Computed values

Task: estimate the r2SCAN+U result for Ba4Cu3FeO8 (P42/mmc).
Answer: largest atomic moment 3.87 μB, magnetisation 0.00 T and lead of parallel spins over the best other order -156 meV per magnetic atom

Task: estimate the r2SCAN+rVV10 result for Ni2Fe(CN)6 (P-31m).
Answer: volume 12.0 Å³/atom